At the PBEsol ΔSCF on r²SCAN+rVV10 geometries level, Si0.5Ge0.5(100)-(2×1), with one Cl on each dimer atom (remark: one random arrangement of the alloy; a 3p hole stands in for the 3d one) shows a Ge 3d5/2 core ionization energy at an interior site around 6 Å deep (from the vacuum level, calibrated to one experimental peak) of 34.96 eV.